Calculated properties

Calculations on the gas-phase reaction In(NMe2)(OiPr)2 → In(NMe2)(OiPr) + OiPr with a collision-limit estimate on PBE0-D3(BJ) (remark: not checked against measurements) yield a log10 of an upper bound on the high-pressure rate constant in s⁻¹ at 200 °C of -10.5, a log10 of an upper bound on the high-pressure rate constant in s⁻¹ at 300 °C of -5.1 and a log10 of an upper bound on the high-pressure rate constant in s⁻¹ at 400 °C of -1.2.